{"compound": "a-InGaO (In:Ga = 1:2)", "system": "In atom (neighbours O at 2.10, 2.11, 2.12, 2.18 and 2.29 Å; nearest metal Ga at 3.22 Å; 3.1 Å from the defect) at an O vacancy (charge +1; the missing O was bonded to 1 In and 2 Ga; nearest metals In at 2.1 Å, Ga at 2.3 Å, Ga at 2.4 Å, In at 3.1 Å and Ga at 3.5 Å)", "method": "LAK on r2SCAN geometries", "remark": "not checked against measurements; a learned potential made the glass; the isotropic part lacks core polarization; this form is never the stable one in HSE06", "isotropic hyperfine parameter a for In-115 [MHz]": 110, "¹¹⁵In HFCC (smallest-magnitude principal component) [MHz]": 106, "A_mid(¹¹⁵In) (hyperfine principal value of intermediate magnitude) [MHz]": 108, "¹¹⁵In HFCC (largest-magnitude principal component) [MHz]": 117}
{"compound": "amorphous Ga-Zn oxide (Ga:Zn = 5:1)", "system": "O atom (bonded to 3 Ga; 3.62 Å from the defect) at an O vacancy (charge +2; the missing O was bonded to 4 Ga; nearest metals Ga at 1.9 Å, Ga at 2.1 Å, Ga at 2.2 Å, Ga at 2.4 Å and Ga at 3.6 Å)", "method": "LAK on r2SCAN geometries", "remark": "such values missed their lab check; a learned potential made the glass", "¹⁷O QCC (C_Q) [MHz]": 5.45}
{"compound": "CH3Cl adsorbed on Ni/Si-terminated NiSi(111)", "method": "r2SCAN+rVV10//rev-vdW-DF2", "remark": "the same calculation in rev-vdW-DF2 missed its lab check", "adsorption energy (negative values indicate binding) [eV]": -0.45, "E_f [CH4(g)/HCl(g)/H2(g) reference] [eV]": 0.49}
{"compound": "a-SiO2 with a surface OH coverage of 4.1 per nm²", "system": "tetrakis(tert-butoxo)hafnium adsorbed on a full inhibitor layer of trimethoxy(propyl)silane (bound by Si(nPr)(OMe)3 + H* → SiC5H13O2* + CH4O; 2.8 per nm²), 1.45 nm² supercell, gas pressure 10 Pa", "method": "transition-state theory on ωB97M-V//r2SCAN+rVV10", "remark": "not checked against measurements; one patch of a glass that a learned potential made; the slab has a lower form; with estimated vibrations", "log10(equilibrium coverage) of the molecularly adsorbed species at 250 °C, as a fraction of sites and with reactions neglected": -8.1}
{"compound": "(010)-oriented monoclinic ZrO2 between two (001)-oriented TiN electrodes with O added at an areal density of 5.5 nm⁻²", "system": "Zr atom (bonded to 7 O at 2.12 to 2.38 Å; 3.3 Å into the monoclinic ZrO2(010) from the electrode's outer plane) in a stack", "method": "LAK ΔSCF on r2SCAN geometries", "remark": "atoms' shifts narrowly missed their lab check; one small model of the interface; a final state screened by an electron from the metal, up to 1 eV under the poorly screened one; the oxide's binding energies are probably too high", "shift in Zr 3d core-electron binding energy (CEBE) on going from ZrF4 gas (vacuum-level zero) to the solid (Fermi-level zero) [eV]": -8.80}
{"compound": "(110) surface of molybdenum with a 2×1 superstructure of oxygen in threefold hollows at half-monolayer coverage", "system": "Si atom (in C3H9Si; bonded to 3 C, and to O of the surface) of reacted SiMe3(OEt) (split into C3H9Si (on O) and C2H5O (on Mo)), areal coverage of 0.89 per square nanometer", "method": "r2SCAN on r2SCAN+rVV10 geometries", "remark": "other products may be lower", "initial-state Bader charge of Si (no core hole) [e]": 2.88, "Q_Bader of Si (final state, incl. core-hole charge) [e]": 2.20, "adsorbate Bader electron gain in the core-hole state (overstates charge transfer)": 0.44}
{"compound": "gaseous CoO2⁻", "system": "quintet, anion of: cobalt dioxide", "method": "ωB97M-V//ωB97X-D3(BJ)", "remark": "the triplet is spin-contaminated, so the true gap may differ much", "electronic energy difference (triplet minus quintet) [eV]": 0.31}
{"compound": "pristine Si(001)(2×1)", "system": "band of the scissor of SiH2 bonded to C and Si (one mode per cell) at the reacting site after the step SiH3CH3(g) → SiH2CH3* + H* (at the two atoms of one dimer (bare Si and bare Si)), 2.4 nm² per periodic cell", "method": "PBEsol", "remark": "not checked against measurements; the product may have lower forms", "surface-normal component of the infrared intensity per cell [km/mol]": 0.0}
{"compound": "Ru(0001)-p(2×2)-O (θ = 1/4, hcp sites)", "system": "C atom (bonded to H and 2 C, and to Ru of the surface; C-C 1.42 to 1.46 Å, C-surface Ru 2.36 Å) of intact adsorbed thiophene, areal coverage of 0.99 per square nanometer", "method": "RPBE ΔSCF on r2SCAN+rVV10 geometries", "remark": "its lab check passed, but had no case like this; partly dissociated, with a bond stretched by over 18%; a bond of the surface opens", "C 1s core-level binding energy (CLBE, Fermi-level reference, aligned to one measured peak) [eV]": 284.43}
{"compound": "the aqueous conversion of [Al(C6H4O2)(OH)(H2O)3] (octahedral, singlet, ligand bound by 2 phenolic O) to [Al(C6H4O2)(OH)(H2O)2] (trigonal bipyramidal, singlet, ligand bound by 2 phenolic O)", "system": "balanced by liquid water; ligand, in any protonation state: catecholate", "method": "ωB97M-V/SMD//B3LYP-D4 with 12 explicit outer waters and a learned potential's vibrations", "remark": "not checked against measurements; unsure by about 10 kJ/mol", "ΔG° at 25 °C [kJ mol⁻¹]": 31.0}
{"compound": "a-InGaZnO (In:Ga:Zn = 3:1:2)", "system": "O atom (neighbours Zn at 1.86 Å (which has 4 O), Zn at 1.90 Å (4 O), In at 2.07 Å (5 O); 3.94 Å from the defect) at an O vacancy holding two H (charge 0; as two H on metals; the missing O was bonded to 1 In, 1 Ga and 2 Zn; nearest metals Zn at 1.9 Å, Ga at 1.9 Å, Zn at 2.2 Å, In at 2.8 Å and Ga at 3.4 Å)", "method": "LAK ΔSCF on r2SCAN geometries", "remark": "not checked against measurements; a learned potential made the glass", "ΔEB(O 1s) with respect to the pristine-film O average [eV]": -0.54}
{"compound": "pristine GaN(10-10) surface", "system": "reaction SiMe3(NMe2) → SiMe3* + NMe2* (dissociative adsorption), in-plane supercell area 0.99 nm²", "method": "rev-vdW-DF2//r2SCAN+rVV10", "remark": "r2SCAN+rVV10 missed its lab check on barriers", "surface reaction barrier from the adsorbed reactant, E_act [eV]": 0.45, "ETS − E(separated reactants) [eV]": -1.06, "reverse activation barrier Ea(rev) [eV]": 0.80}
{"compound": "the gas-phase dissociative electron attachment e⁻ + SiHF3 → SiF3⁻ + H", "method": "ωB97M-V//ωB97X-D3(BJ)", "remark": "not checked against measurements", "thermodynamic threshold energy at 0 K [eV]": 1.74}
{"compound": "alpha-Al2O3", "space_group": "R-3c", "system": "interstitial Al, charge 0, spin 1/2, about C3 symmetry, nucleus: O with 4 Al at 1.81 to 2.02 Å, 1.81 Å from the atom with the most spin, mean of 3 alike", "method": "r2SCAN on HSE06 geometries", "remark": "the state is in doubt; in a test radical the isotropic part was over 25% off the all-electron value", "isotropic ¹⁷O hyperfine constant A_iso [MHz]": -81.1, "b(¹⁷O) in A∥ = a + 2b [MHz]": -8.02}
{"compound": "a shorted capacitor of tetragonal (P4mm) PbTiO3 (001) between Ru-ended RuAl(001) electrodes", "system": "17 cation planes thick, ending in TiO2, CsCl-type RuAl strained to fit the film, abrupt single-domain model", "method": "LDA on r2SCAN+rVV10 geometries", "remark": "the same calculation in r2SCAN+rVV10 missed its lab check; the electrode is strained by up to 8.0%; carriers spilled into the film in r2SCAN+rVV10, so barriers and fields reflect a pinned band edge, not the interface; includes any change in the interface's bonding", "n-type SBH difference between polarization states (away from minus toward the electrode) [eV]": 0.72}
{"compound": "GaP", "system": "phosphorus monovacancy (V_P), +1 charge state, 1 × 10²⁰ defects per cm³, excluding phonon scattering by free carriers", "method": "PBEsol (partly with r2SCAN force constants) + T-matrix and Boltzmann transport", "remark": "the same calculation in r2SCAN missed its lab check on dopants that give free carriers; the defect's scattering is probably a little low; a lower structure may have been missed; this charge state may not be the stable one; rough, as an atom is too loosely held to be harmonic", "mean defect scattering rate of 0.5 THz phonons [ns⁻¹]": 0.72, "mean defect scattering rate of 1 THz phonons [ns⁻¹]": 140, "mean defect scattering rate of 1.5 THz phonons [ns⁻¹]": 54, "mean defect scattering rate of 2 THz phonons [ns⁻¹]": 30, "mean defect scattering rate of 3 THz phonons [ns⁻¹]": 77}
{"compound": "amorphous In-Ga oxide (In:Ga = 1:1)", "system": "O atom (bonded to 3 Ga; 2.82 Å from the defect) at interstitial H (charge -1; as a hydroxyl; nearest metals Ga at 2.4 Å, Ga at 2.4 Å, Ga at 2.6 Å, In at 2.9 Å and In at 3.1 Å)", "method": "LAK on r2SCAN geometries", "remark": "such values missed their lab check; a learned potential made the glass; it may ionize in a larger cell; metals trap two of the electrons, and in HSE06 such forms are almost never as stable as charge +1; includes a lasting rearrangement of the glass", "¹⁷O QCC (C_Q) [MHz]": 4.52}
{"compound": "dissociative electron ionisation of isolated SeH(NCO) (products: SeH, NCO⁺, 2 e⁻)", "method": "CCSD(T)//ωB97X-D3(BJ)", "remark": "not checked against measurements", "thermodynamic threshold energy at 0 K [eV]": 14.16}
{"compound": "copper on the Ni sublattice at the Σ3 (112)[1-10] symmetric tilt grain boundary in NiAl with the CsCl structure", "system": "areal solute density 1.24 atoms/nm²", "method": "PBEsol + Landauer transport", "remark": "the same calculation in r2SCAN missed its lab check on pure metals' clean boundaries; may not be converged", "excess specific resistance relative to the clean boundary [fΩ m²]": 0.006, "resistance-area product [fΩ m²]": 0.287, "⟨R⟩, average electron reflection probability [%]": 23.1, "Landauer conductance per unit cross-sectional area [×10¹⁵ S/m²]": 0.8077}
{"compound": "aqueous conversion of [Zn(C3H2O4)(H2O)4] (octahedral, singlet, ligand bound by 2 carboxyl O) to [Zn(C3H2O4)(H2O)5] (octahedral, singlet, ligand bound by 1 carboxyl O)", "system": "balanced by liquid water; ligand, in any protonation state: malonate", "method": "ωB97M-V/SMD//B3LYP-D4 with no outer waters", "remark": "not checked against measurements", "ΔG° at 25 °C [kJ mol⁻¹]": 27.1}
{"compound": "gas-phase dissociation BCl2(OPh) → BCl(OPh) + Cl", "method": "PBE0-D3(BJ)//ωB97X-D3(BJ)", "remark": "not checked against measurements", "ΔE_diss(0 K) [eV]": 5.06}
{"compound": "the reaction HCl* + O* → OH* + Cl* on Al-terminated Al3Ta(110)", "method": "RPBE//rev-vdW-DF2", "remark": "not checked against measurements", "reaction energy for separately adsorbed reactants and products [eV]": -1.30}
{"compound": "NH2 adsorbed on the Rh(111) surface precovered with 7.9 × 10^14 NH/cm²", "system": "slab cell with a surface area of 1.01 nm²", "method": "r2SCAN+rVV10//rev-vdW-DF2", "remark": "the same calculation in rev-vdW-DF2 missed its lab check on clean surfaces; the layer rearranges into a higher form than its reference, and a lower one may exist; the slab's lower magnetic state isn't used", "E_f (vs. NH3(g), H2(g)) [eV]": 0.42, "change in adsorption energy relative to the clean surface (positive = weaker binding) [eV]": 0.99}
{"compound": "SiCl4/a-InGaZnO4 with 6.9 surface OH groups per nm²", "system": "coverage 0.86 per nm², reacted: split into SiCl3 (on O) and Cl (on Ga), 1 Si-Cl bond opened", "method": "ωB97M-V//r2SCAN+rVV10", "remark": "not checked against measurements; one small patch, and a learned potential made the glass; the surface is metastable, as it has a lower form; other products may be lower", "reactive adsorption energy from the gas (negative if exothermic) [eV]": -2.59}
{"compound": "isolated neutral Co–Y atom pair", "system": "lowest electronic state found, classical scattering, repulsive part of the potential, vs. center-of-mass energy", "method": "scalar-relativistic LDA", "remark": "not checked against measurements", "transport cross-section σtr at E = 100 eV [Å²]": 3.51, "transport cross-section σtr at E = 300 eV [Å²]": 2.31, "transport cross-section σtr at E = 1000 eV [Å²]": 1.34, "transport cross-section σtr at E = 3000 eV [Å²]": 0.698}
{"compound": "isolated neutral B–Tc atom pair", "system": "zero of energy at infinitely separated atoms, lowest electronic state obtained", "method": "scalar-relativistic Hartree-Fock", "remark": "not checked against measurements", "two-body interaction energy at 1.5 Å separation [eV]": 1.406}
{"compound": "WAl5", "space_group": "P6322, no. 182", "system": "randomly distributed Al_W substitutional defects, concentration 38% on the tungsten sublattice, 6.2 per 100 sites overall", "method": "r2SCAN on PBEsol geometries", "density of states at the Fermi level [states/(eV atom)]": 0.34}
{"compound": "one H sitting in an O vacancy of amorphous In-Zn oxide having In:Zn = 1:1", "system": "defect charge state -1, H forming bonds of 1.83 Å with Zn and of 1.95 and 2.00 Å with In, minimum H–O separation 2.36 Å", "method": "r²SCAN", "remark": "a learned potential made the glass; this method's wavenumbers just missed their lab check", "harmonic ν_max of H [1/cm]": 1306, "QB(H) [e]": -0.47}
{"compound": "MgO", "system": "interstitial carbon atom, charge q = 0, 2S = 2, n_def = 1×10²⁰ cm⁻³", "method": "PBEsol (partly with r2SCAN force constants) + T-matrix and Boltzmann transport", "remark": "the same calculation in r2SCAN missed its lab check; leaves out scattering by the defect's spin or reorientation", "phononic thermal conductivity kph at 200 K [W m⁻¹ K⁻¹]": 54.5, "phononic thermal conductivity kph at 400 K [W m⁻¹ K⁻¹]": 30.2, "phononic thermal conductivity kph at 600 K [W m⁻¹ K⁻¹]": 20.3}
{"compound": "a free-standing (111) film of 5 cation layers cut from monoclinic (P21/c) HfO2", "system": "with 4 HF taken up on each face per 49 Å² cell", "method": "r2SCAN+rVV10", "remark": "not checked against measurements; sensitive to the arrangement of H; the k-mesh can miss a band edge", "electron affinity E_vac − EC (bulk EC, avg. of both faces) [eV]": 3.29}
{"compound": "a-TiO2 with a surface OH coverage of 4.1 per nm²", "system": "reaction HfCp(OMe)3 → Hf(C5H5)(OMe)2* + OMe* (HfCp(OMe)3 = (cyclopentadienyl)trimethoxohafnium), 1.46 nm² supercell, gas pressure 10 Pa", "method": "transition-state theory on ωB97M-V//r2SCAN+rVV10", "remark": "r2SCAN+rVV10 missed its lab check on sticking probabilities; one patch of a glass that a learned potential made; the product can fall back, so it assumes a further step that takes 1 s; the saddle may be that of another motion; with estimated vibrations", "log10 of the net rate per site in s⁻¹ at 150 °C, ignoring competing reactions": -5.7, "log10 of the net rate per site in s⁻¹ at 250 °C, ignoring competing reactions": -4.4, "log10 of the net rate per site in s⁻¹ at 350 °C, ignoring competing reactions": -5.1, "log10 of the net rate per site in s⁻¹ at 450 °C, ignoring competing reactions": -7.0}
{"compound": "Cl⁻ formation from gaseous GeCl3(OSiH3) by electron-induced ion-pair dissociation, leaving GeCl2(OSiH3)⁺", "method": "B2GP-PLYP-D3(BJ)//ωB97X-D3(BJ)", "remark": "not checked against measurements", "thermodynamic threshold energy at 0 K [eV]": 8.40}